DFT results

Within r²SCAN+rVV10, the band of the C-H stretch of CH bonded to two C and Ru (4 modes per cell) at the reacting site before the step C5H5* → C5H4* + H* (earlier: Cp is adsorbed alone) on bare ruthenium (0001) substrate (1.0 nm² cell) (remark: not checked against measurements) is found to have an IR intensity per cell with the field normal to the surface of 0.2 km/mol. Within DFT-PBEsol, the band of the torsion of OH bonded to Ga (one mode per cell) at the reacting site after the step O-H* + AlMe3 → O-AlMe2* + CH4 on a-InGaZnO4 with 6.9 surface OH sites per nm² (1.2 nm² cell) (remark: not checked against measurements; one small patch, and a learned potential made the glass; the product may have lower forms; rough, from few k-points) is found to have an infrared band strength per cell, summed over the two in-plane axes of 30 km/mol. The band of the C-H stretch of CH3 bonded to C (the lower in wavenumber of 2 such; one mode per cell) at the reacting site before the step Et* → CH2=CH2* + H* (earlier: Et is adsorbed alone) on bare molybdenum (110) substrate (1.1 nm² cell) was studied in rev-vdW-DF2 (remark: not checked against measurements), where its IR intensity per cell with the field normal to the surface equals 7.7 km/mol. Within DFT-PBEsol, the band of the antisymmetric Si-N stretch of NH bonded to two Si (one mode per cell) at the reacting site before the step Ru(chd)(CO)3 → Ru(chd)(CO)2* + CO (chd = 1,3-cyclohexadiene) on NH2/NH-terminated β-Si3N4(0001) (6.0 NH2 nm⁻², 6.0 NH nm⁻²) (1.5 nm² cell) (remark: not checked against measurements; less sure, as it couples to atoms that were held; rough, from few k-points) is found to have an infrared band strength per cell, summed over the two in-plane axes of 430 km/mol. The band of the O-H stretch of hydrogen-bonded OH bonded to Si (mixed with the O-H stretch of weakly hydrogen-bonded OH bonded to Hf and Si; the higher in wavenumber of 2 such; one mode per cell) at the reacting site after the step O-HfCl3* + glycol → O-HfCl2(OCH2CH2OH)* + HCl (earlier: HfCl4 binds at O-H and loses Cl as HCl) on α-cristobalite SiO2(101) surface with 4.9 single silanol groups per nm² (1.6 nm² cell) was studied in DFT-PBEsol (remark: not checked against measurements; another conformer than in r2SCAN+rVV10; the product may have lower forms; rough, from few k-points), where its infrared band strength per cell, summed over the two in-plane axes equals 990 km/mol. Within r²SCAN+rVV10, the band of the twist of CH2 bonded to two C (mixed with the bend of CH bonded to two C and Ru; wag of CH2 bonded to C and Ir; the lower in wavenumber of 2 such; one mode per cell) at the reacting site after the step Ru(EtCp)2 → C14H17Ru* + H* (Ru(EtCp)2 dissociates at a C-H bond of an ethyl's CH3) on bare Ir(111) (1.0 nm² cell) (remark: not checked against measurements; the product may have lower forms) is found to have an IR intensity per cell with the field normal to the surface of 0.2 km/mol. Within r²SCAN+rVV10, the band of the O-H stretch of OH bonded to Si (3 modes per cell) at the reacting site before the step O-H* + HfCl4 → O-HfCl3* + HCl on Si0.5Ge0.5(100) with OH on the Si atom and H on the Ge atom of every dimer, alternating sides along the row (1.2 nm² cell) (remark: not checked against measurements; one random arrangement of the alloy) is found to have an IR intensity per cell with the field normal to the surface of 47 km/mol. The band of the rock of SiH2 bonded to two Ge (one mode per cell) at the reacting site before the step SiH2* → SiH* + H* (bridging neighbouring atoms of two dimers in one row (Ge and Ge)) on otherwise clean Si(001)-2×1 (2.4 nm² cell) was studied in r²SCAN+rVV10 (remark: not checked against measurements), where its IR intensity per cell with the field normal to the surface equals 0.7 km/mol.